Calculations on the (001) surface of Ta (space group Im-3m) (13.3 Å film) with DFT (PBE) yield an average nearest-neighbor distance of 2.813 Å, a separation of the film's two opposite outermost atomic planes of 11.28 Å and a closest atom–atom distance of 2.760 Å.

Calculations on neutral antisite Se on the S sublattice in trigonal Mo2SSe3 (space group P3m1) (24-atom supercell, elemental reference states) with PBE+D3(BJ) yield a formation energy E_f of 0.45 eV.

Calculations on a two-dimensional crystal of orthorhombic AgNO2 (space group Imm2) (number of layers: 1) with HSE06@PBE yield a calculated smallest direct gap of 3.336 eV.

With PBE+D3, we obtain for tetragonal AlIn2GaN4 (space group P-42m) an average volume per atom of 13.3 A^3/atom.

Calculations on tetragonal MgFe2O4 (space group I41/amd) with HSE03 yield a calculated largest spacing between adjacent energy levels near the Fermi level of 2.555 eV, a calculated gap between the highest occupied and lowest unoccupied levels of 2.555 eV and a largest on-site spin moment of 4.213 μ_B. In experiments on MgFe2O4 (spinel, Fd-3m), the ordered moment is 3.89 μB (for Fe, Fe3+ on tetrahedral A site, 14 mol% Mg on A sites, neutron diffraction).

Calculations on a two-dimensional crystal of ZrSnTi2Se8 with revPBE yield a calculated band gap of 0.00 eV.

Calculations on S on the N site (site 6 of 8) in monoclinic GeSi5N8 (space group Pm) (sublattice concentration 1/16) with SCAN yield a calculated largest spacing between adjacent energy levels near the Fermi level of 2.735 eV and a calculated gap between the highest occupied and lowest unoccupied levels of 0.000 eV.

With DFT (PBE), we obtain for a two-dimensional crystal of monoclinic VPt2Se6 (space group C2/m) (2-layer stack) (remark: doubtful: the cells may differ in a second way, such as a distortion that only some of them made, so their differences needn't come from the stated change) an electron affinity χ of 4.81 eV.